| compound | symmetry | case | functional | remark | result |
|---|---|---|---|---|---|
| monoclinic Ca3Ni2Ga3 | C2/m | - | DFT-r2SCAN | - | average volume per atom 21.0 Å³/atom |
| tetragonal YScAs(100) | P4/nmm | 4.1 Å thick layer | DFT-PBEsol | - | specific surface energy 1.27 J m⁻² |
| monoclinic Hg2Zn3S3Te2 | Cm | - | Stillinger-Weber (force field) | - | elastic Debye temperature θ_D 235.2 K |
| monoclinic Bi3GaO6(001) | P21/c | 12.2 Å thick layer | DFT-HSE06 | doubtful: the cells may differ in a second way, such as a distortion that only some of them made, so their differences needn't come from the stated change | ionization potential 5.19 eV |
| CaCuPtGe2 | I-4m2 | - | r2SCAN+D3(BJ)-ATM | - | density of electronic states g(E) within roughly 0.4 eV on either side of the Fermi level 0.418 states/eV per atom |
| monoclinic VSn2Se6 | C2/m | ultrathin sheet, number of layers: 2 | rev-vdW-DF2 | - | total magnetic moment per atom 0.05 μB per atom |
| orthorhombic BaSrRh2Co2Sn4 | Imma | - | DFT-r2SCAN | - | density of electronic states g(E) within roughly 0.4 eV on either side of the Fermi level 0.775 states/eV per atom; ΔE_mix vs. P4/nmm BaRhCoSn2 and P4/nmm SrRhCoSn2 2.740 meV atom⁻¹ |
| Ca2YZn3 | P4/mmm | - | SCAN+rVV10 | - | density of electronic states g(E) within roughly 0.2 eV on either side of the Fermi level 0.615 states/eV per atom |